1. amorphous-phase In₂O₃, O atom (bonded to 3 In; to 4 In without the defect; 3.06 Å from the defect) at an O vacancy holding one H (charge +1; as H on metal; the missing O was bonded to 4 In; nearest metals In at 2.0 Å, In at 2.3 Å, In at 2.4 Å, In at 2.8 Å and In at 4.0 Å): LAK on r2SCAN geometries (remark: such values missed their lab check; a learned potential made the glass) nuclear quadrupole coupling constant C_Q of ¹⁷O 4.65 MHz
2. H loss from adsorbed CH₃CH₂OH to give CH₃CHOH* and H* on Ru(0001) after preadsorption of 1.9 C5H5 per nm², periodic surface cell of 1.59 square nanometres: r2SCAN+rVV10//rev-vdW-DF2 (remark: not checked against measurements) energy change of the surface reaction, each species adsorbed on its own -0.17 eV
3. 1T-HfS2 (P-3m1), Re on Hf's site, with the pure elements as reservoirs: hybrid DFT (HSE06) (remark: a hybrid suits this metal reservoir poorly; not checked against measurements) formation energy ΔE_f with the Fermi level at the center of the bandgap 4.57 eV, equilibrium charge state for a mid-gap Fermi level 0.00 e, defect formation energy at the valence band maximum (q = 0) 4.57 eV, defect formation energy at the valence band maximum (q = -1) 6.13 eV
4. the gas-phase ligand exchange Co(tmeda)Cl2 + Al(C2H5)3 → Co(tmeda)(C2H5)Cl + Al(C2H5)2Cl, tmeda: tetramethylethylenediamine: ωB97M-V//ωB97X-D3(BJ) (remark: not checked against measurements) ΔH_r(T = 298 K) 26.2 kJ/mol, ΔG_r at 1 bar and 100 °C 24.0 kJ/mol, ΔG_r at 1 bar and 200 °C 23.3 kJ/mol, ΔG_r at 1 bar and 300 °C 22.5 kJ/mol, ΔG_r at 1 bar and 400 °C 21.7 kJ/mol
5. O-vacancy defect in an a-In-Ga-O film composition of In:Ga = 1:2 (atomic), 180-atom cell, configuration 1: HSE06 + transition-state theory with r2SCAN prefactors (remark: a learned potential made the glass; not checked against measurements; a lower path may be missing) log D_0 (base 10, D_0 in cm²/s) from the Arrhenius relation D = D_0 exp(-E_a/kT), q = +2, 100 to 400 °C 0.0
6. Pca2₁ ZrO₂ with 12.5% Al on cation sites, compensated by vacancies on 3.12% of O sites, epitaxially strained to the (111) plane of the polar phase at 0% biaxial strain, in its own lowest-energy orientation, single Zr₂₈Al₄O₆₂ SQS: r2SCAN+rVV10 (remark: not checked against measurements; the polar phase is strongly distorted; the best-oriented polar phase is strongly distorted) energy difference from the polar Pca2_1 film, E − E_film(Pca2_1) 0.0 meV per formula unit
7. Cu(111) (clean surface), C atom (in C6H18N3Sn; bonded to 3 H and N; one of 6 alike) of reacted Sn(NMe2)4 (split into C6H18N3Sn (on Cu) and C2H6N (on Cu)), adsorption density 0.67 nm⁻²: RPBE ΔSCF on r2SCAN+rVV10 geometries (remark: its lab check passed, but had no case like this; other products may be lower) C 1s binding energy (referenced to the Fermi level, calibrated to one measured line) 284.97 eV
8. fifth transition state in the aqueous cleavage of the Si-N bond of Si(NH2)2-NH in the ring Si(NH2)2NH(SiH2NH)3 (a cluster model of silicon nitride) by water (helped by H3PO4), 3 further explicit waters, etchant at 1 mol/L, associative path; at this point: Si-O breaks: B3LYP-D4/C-PCM Si–N(leaving group) distance 1.774 angstrom, imaginary frequency magnitude 46 cm^-1
9. GeTe (R3m), polar rhombohedral structure, shear on the (10-11) plane along [-12-10], other stress components relaxed: DFT-PBEsol (remark: past the peak, where the crystal may have given way) true (Cauchy) shear stress when sheared by 3.9% 0.93 GPa
10. monoclinic Ga₂O₃, complex of a lithium atom occupying a gallium lattice site and a nitrogen atom occupying an oxygen lattice site (LiGa–NO), charge +2, spin 1/2, on the Ga site with 4 O at a mean 1.84 Å and the O site with 3 Ga at a mean 1.87 Å, about C1 symmetry, nucleus: Ga with 6 O at 1.91 to 2.17 Å, 3.03 Å from the atom with the most spin: hybrid DFT (HSE06) e²qQ/h for ⁶⁹Ga -15.8 MHz, asymmetry parameter η 0.64, spin density integrated over the atom's Voronoi cell 0.008 electrons, integrated s spin density inside the atomic PAW sphere 0.002 electrons, integrated p spin density inside the atomic PAW sphere 0.004 electrons, N_d↑ − N_d↓ in the atom's PAW sphere 0.003 electrons
11. hydroxylated monoclinic HfO2(-111), with 2.3 terminal OH and 2.3 bridging OH per nm², band of the antisymmetric Hf-O stretch of O bonded to three Hf and W (mixed with the Hf-F stretch of F bonded to Hf and W; one mode per cell) at the reacting site after the step O-H* + WF6 → O-WF5* + HF, 1.3 nm² cell: r2SCAN+rVV10 (remark: such values missed their lab check in r2SCAN+rVV10; other bonds also changed, which the equation doesn't show; the product may have lower forms) band position (harmonic approximation) 571 cm^-1, harmonic wavenumber with deuterium substituted for hydrogen 571 cm^-1
12. alpha-Al2O3 (R-3c), interstitial Ta, net spin 1 μB at charge +4 and 0 μB at charge +3: hybrid DFT (HSE06) (remark: the same atoms are lower as another defect; an unsure charge correction; one vibration describes it poorly; such barriers missed their lab check, and real ones can be far lower) ΔE_b for electron capture, q = +4 (classical, from potential energy curves along the configuration coordinate) 1.55 eV, electron capture barrier from Marcus theory (initial charge state +4) 0.81 eV, classical barrier to hole trapping by the defect in charge state +3, from configuration-coordinate curves 1.80 eV, Marcus hole-capture barrier, q = +3 0.37 eV
13. aqueous equilibrium [Ce(H2O)9]⁴⁺ + SO4²⁻ ⇌ [Ce(SO4)(H2O)7]²⁺ + 2 H2O, ligand, in any protonation state: sulfate: ωB97M-V/SMD//B3LYP-D4 with 12 explicit outer waters (remark: this method missed its lab check; the method's mean absolute error on like measurements is 2.5 log units) log₁₀ K_bind (25 °C) 5.7, standard reaction Gibbs energy at 25 °C -32.8 kJ/mol
14. bare W(110), band of the symmetric W-N stretch of N bonded to two C and two W (mixed with the motion of the slab's own bonds; one mode per cell) at the reacting site after the step SiMe3(NMe2) → SiMe3* + NMe2*, 1.1 nm² cell: rev-vdW-DF2 (remark: the product may have lower forms) d_avg of the bonds involved in the stretching mode 2.221 angstrom
15. thermal ALD of rhodium on the (111) surface of Rh from (methylcyclopentadienyl)(1,3-cyclohexadiene)rhodium and then O₂, doses: 10 Pa for 2 s then 100 Pa for 10 s, with 5 s purges, chd: 1,3-cyclohexadiene: a mean-field microkinetic model on rev-vdW-DF2 (worse than guessing on published processes) (remark: this model missed its lab check; depends on steps whose barriers are unknown; the model has no sink for the precursor's carbon, so any that stays limits growth; self-limited growth) net growth per cycle of rhodium at a deposition temperature of 200 °C 3.3 atoms/nm², net growth per cycle of rhodium at a deposition temperature of 300 °C 2.5 atoms/nm², net growth per cycle of rhodium at a deposition temperature of 400 °C 2.3 atoms/nm²
16. gas-phase ligand exchange Hf(N(CH3)2)3Cp + Zn(C2H5)2 → Hf(N(CH3)2)2(C2H5)Cp + Zn(N(CH3)2)(C2H5): collision-limit rate theory on PW6B95-D3(BJ)//ωB97X-D3(BJ) (remark: not checked against measurements; no saddle was found, and the real rate may be far lower; one step's saddle wasn't found in DFT) log10 of an upper limit on the rate constant (cm³ molecule⁻¹ s⁻¹) at 100 °C in the high-pressure limit -18.5, log10 of an upper limit on the rate constant (cm³ molecule⁻¹ s⁻¹) at 200 °C in the high-pressure limit -16.5, log10 of an upper limit on the rate constant (cm³ molecule⁻¹ s⁻¹) at 300 °C in the high-pressure limit -15.2, log10 of an upper limit on the rate constant (cm³ molecule⁻¹ s⁻¹) at 400 °C in the high-pressure limit -14.2
17. H₃PO₄-induced splitting of Si(OSiH₃)F₂-OSiH₃ (SiO₂ model cluster) at its Si–O bond under aqueous conditions, associative alternative to the lowest reaction path identified, at 1 M etchant with 6 more explicit waters: ωB97M-V/SMD//B3LYP-D4 (remark: this method missed its lab check) effective activation Gibbs energy at 25 °C (maximum rise above the lowest preceding minimum, reactants included) 68.8 kJ/mol
18. amorphous In-Ga-Zn oxide (In:Ga:Zn = 1:4:1), Ga atom (with a share of the trapped electrons; neighbours O at 1.83, 1.86 and 1.96 Å; nearest metal In at 2.62 Å; 3.91 Å from the defect) at interstitial H (charge -1; as a hydroxyl; nearest metals Zn at 2.4 Å, Ga at 2.4 Å, Ga at 2.4 Å, Ga at 2.5 Å and Ga at 2.7 Å): r2SCAN ΔSCF (remark: not checked against measurements; a learned potential made the glass; metals trap two of the electrons, and in HSE06 such forms are almost never as stable as charge +1; includes a lasting rearrangement of the glass; without the cell's charged background, about 0.2 eV higher per unit of positive charge) ΔBE(Ga 2p) relative to the Ga mean in the defect-free film -0.71 eV
19. 3C-SiC, gold atom occupying a silicon lattice site (AuSi), 3C polytype, charge +1, spin 1, about C1 symmetry, nucleus: Au with 4 C at 2.10 to 2.12 Å, part of the defect, 2.12 Å from the atom with the most spin: DD-PBE0 on HSE06 geometries (remark: the ground state is unsure) spin density integrated over the atom's Voronoi cell 0.365 electrons
20. amorphous ternary oxide containing indium and gallium in a mole ratio of 1 to 5, Ga atom (with a share of the trapped electrons; neighbours O at 1.89, 1.90 and 2.03 Å; nearest metal In at 2.62 Å; 2.48 Å from the defect) at interstitial H (charge -1; as a hydroxyl; nearest metals Ga at 2.5 Å, Ga at 2.5 Å, Ga at 2.6 Å, Ga at 2.6 Å and Ga at 3.0 Å): HSE06 ΔSCF on r2SCAN geometries (remark: not checked against measurements; a learned potential made the glass; metals trap two of the electrons, and in HSE06 such forms are almost never as stable as charge +1; without the cell's charged background, about 0.2 eV higher per unit of positive charge) ΔBE(Ga 2p) relative to the Ga mean in the defect-free film -0.62 eV
21. amorphous InGaZnO_x (In/Ga/Zn molar ratio 2/1/3), Zn atom (bonded to 4 O; 2.33 Å from the defect) at interstitial H (charge -1; as a hydroxyl; nearest metals Zn at 2.3 Å, Zn at 2.3 Å, Zn at 2.5 Å, Zn at 2.6 Å and Zn at 2.8 Å): LAK on r2SCAN geometries (remark: such values missed their lab check; a learned potential made the glass; metals trap two of the electrons, and in HSE06 such forms are almost never as stable as charge +1; includes a lasting rearrangement of the glass) ⁶⁷Zn C_Q -29.4 MHz
22. 8-formula-unit CaTiO₃ perovskite supercell with 1 In substituted for Ti and 1 F for O, most stable configuration found, fully relaxed, P1 symmetry, pseudocubic a ≤ b ≤ c: PBEsol on r2SCAN+rVV10 geometries (remark: this method missed its lab check) ion-clamped dielectric constant in the a direction 5.67, ε^∞_bb 5.69, ε^∞_cc 5.49
23. oxygen vacancy, low-density amorphous InGaZnO₄, 4.75 g/cc, averaged across sites: HSE06 (relaxed in HSE06) (remark: a learned potential made the glass; not checked against measurements; the RPA puts such levels lower in energy) E_CBM - E(2+/0) 0.42 eV
24. WF6 adsorbed on bare tetragonal SrTiO3(001), TiO2-ended, coverage 0.83 per nm², reacted: split into WOF5 (with O from the surface, on Ti) and F (on Sr and Ti), 1 W-F bond opened: RPBE-D3//r2SCAN+rVV10 (remark: not checked against measurements; the real surface's reconstruction is left out; other products may be lower) reactive adsorption energy relative to the gas-phase molecule (negative = exothermic) -2.46 eV